DFT results

Within ωB97M(2) with measured sublimation enthalpies, the gas-to-solid reaction forming one W(s) from WCl5(g) and 5/2 CH3OH(g), with 5/2 HCHO(g) and 5 HCl(g) as by-products (remark: the same calculation in ωB97M-V missed its lab check) is found to have a reaction enthalpy at 298 K of 2.70 eV.